reaction Ti(C6H6)* → Ti* + C6H6* on Si-terminated C49-TiSi2(021) (axes a < c < b) by harmonic transition-state theory on RPBE//rev-vdW-DF2 (remark: only an estimate, as no saddle converged) -> log10 of the forward rate constant in s⁻¹ (200 °C) -4.2, log10 of the forward rate constant in s⁻¹ (300 °C) -1.1, log10 of the forward rate constant in s⁻¹ (400 °C) 1.2, log10 of the backward rate constant in s⁻¹ (300 °C, per site at unit coverages) 8.9
low-density amorphous InGaZnO4 (4.75 g/cm³), O atom (of a hydroxyl; neighbours Zn at 1.91 Å (which has 3 O), Ga at 1.95 Å (4 O); H at 0.972 Å; 0.97 Å from the defect) at interstitial H (charge +1; as a hydroxyl; nearest metals Zn at 2.4 Å, Ga at 2.5 Å, Zn at 2.7 Å, Zn at 3.3 Å and Zn at 3.3 Å) by r2SCAN meta-GGA (remark: such values missed their lab check; a learned potential made the glass; includes a lasting rearrangement of the glass) -> quadrupole coupling C_Q of ¹⁷O 7.00 MHz, field-gradient asymmetry η 0.76
uncovered (0001) face of ruthenium, Se atom (bonded to 2 H, and to Ru of the surface) of intact adsorbed H2Se, coverage = 0.99/nm2 by r²SCAN+rVV10 (remark: at best metastable, as a reacted form is lower) -> bond length Se-H 1.48 Å, bond length Se-Ru (to the surface) 2.49 Å, height above the adsorbate-free surface's top heavy atom 2.5 Å
Ir(111)-(2×2) with 0.25 ML of O in fcc sites, C atom (bonded to H, 2 C and Ir, and to Ir of the surface) of intact adsorbed (1,3-cyclohexadiene)(methylcyclopentadienyl)iridium, coverage = 0.98/nm2 by RPBE ΔSCF on r²SCAN+rVV10 geometries (remark: not checked against measurements) -> core-level C 1s binding-energy shift (relative to C bonded to H, 2 C and Ir in gaseous Ir(MeCp)(chd), 1.43, 1.44 and 2.19 Å from its heavy neighbours, after adding the adsorbate-free surface's work function) 0.55 eV
gas-phase reaction CoHCl → Co + HCl by r²SCAN-D4//PBE0-D3(BJ) (remark: not checked against measurements) -> reaction enthalpy at 298 K 217.9 kJ/mol
gas-phase formation of IrF5I and HF from IrF6 and HI by protonolysis by ωB97X-D3(BJ) -> reaction entropy at 298 K and 1 bar 26.7 J/(mol K), zero-point contribution to the reaction enthalpy 2.9 kJ/mol
wurtzite InN [No. 186], F interstitial defect (F_i) by DD-RSH-CAM (remark: a lower state may be missing; a further charge may be stable; this method missed its lab check) -> highest stable charge 1 e, lowest stable charge -1 e
3C-GaP, vacancy-H pair (Vac_P–H_i), lowest-energy configuration for each charge state by DD-r²SCAN (remark: not checked against measurements) -> transition level above valence band (+2/0) 0.83 eV, pressure coefficient of the transition level's height above the valence band (+2/0) -69 meV/GPa, pressure coefficient of the transition level's depth below the conduction band (+2/0) 51 meV/GPa
C on S's site beside a vacancy of S across the layer in free-standing monolayer 2H-MoS2 by r²SCAN+rVV10 with spin–orbit coupling (remark: such values missed their lab check) -> transition level above valence band (+1/0) -0.27 eV, transition level below conduction band (+1/0) 2.00 eV, transition level relative to the vacuum level (+1/0) -6.39 eV, transition level above valence band (0/-1) 1.51 eV, transition level below conduction band (0/-1) 0.22 eV, transition level relative to the vacuum level (0/-1) -4.61 eV
amorphous InGaZnO_x (In/Ga/Zn molar ratio 4/1/1), O atom (bonded to 2 In, 1 Ga and 1 Zn at 1.88 to 2.35 Å), defect-free, melt-quenched sample 3 by r2SCAN meta-GGA (remark: such values missed their lab check; a learned potential made the glass) -> quadrupole coupling C_Q of ¹⁷O 4.68 MHz, field-gradient asymmetry η 0.74
gaseous CF3CF2CH3, name: 1,1,1,2,2-pentafluoropropane by ωB97X-D3(BJ) -> C-H bond length 1.090 Å, shortest C-C bond length 1.506 Å, longest C-C bond length 1.547 Å, shortest C-F bond length 1.340 Å, longest C-F bond length 1.360 Å
clean AlN(10-10) surface after uptake of 8.6 Cl atoms/nm², reaction Cl(g) → Cl(surface), surface area of 0.93 nm² per cell by RPBE//r²SCAN+rVV10 (remark: not checked against measurements; a rebuilt layer, which a real surface needn't reach) -> mean reaction energy (from zero up to this coverage) -2.45 eV
gaseous SiMe2(nBu), name: butyldimethylsilicon by r²SCAN-D4//ωB97X-D3(BJ) (remark: this method's mean absolute error is over its lab check's limit) -> adiabatic electron affinity 0.77 eV
an isolated pair of neutral F and Os atoms, lowest electronic state found, spin-unrestricted by scalar-relativistic r²SCAN -> expectation value of S² (0.2 Å apart) 0.76, expectation value of S² (0.25 Å apart) 0.76, expectation value of S² (0.3 Å apart) 3.75, expectation value of S² (0.35 Å apart) 3.75, expectation value of S² (0.4 Å apart) 3.75, expectation value of S² (0.45 Å apart) 3.76
antipolar orthorhombic (Pbca) Hf0.5Zr0.5O2 doped with 6.25 cat.% La, charge-compensated by oxygen vacancies on 1.56% of the O sites, +1% biaxial strain relative to the polar phase's (001) plane, lowest-energy orientation for this phase, one Hf15Zr15La2O63 SQS cell by r²SCAN+rVV10 (remark: not checked against measurements) -> shortest edge of the pseudocubic cell 5.009 Å, middle edge of the pseudocubic cell 5.117 Å, longest edge of the pseudocubic cell 5.334 Å
rutile TiO2 [No. 136], H-H pair (H_i–H_i), charge +1, spin 1/2, about C1 symmetry, nucleus: Ti with 6 O at 1.87 to 2.03 Å, 2.87 Å from the atom with the most spin by DD-PBE0 on HSE06 geometries (remark: this charge is never the stable one) -> net spin on the atom (in its Voronoi cell) 0.103 electrons